GGA-PBE predicts that LiInTe2 (P-4m2) has an elastic constant C13 of 18.88 GPa, an elastic constant C33 of 31.53 GPa and an elastic constant C44 of 12.63 GPa.
PBE+D3(BJ) gives ordered AlSe₀.₂₅S₀.₇₅ (P3m1) an elastic constant C13 of 9.78 GPa, an elastic constant C33 of 38.73 GPa, an elastic constant C44 of 8.97 GPa and a Poisson's ratio from the Hill-averaged bulk and shear moduli of 0.250.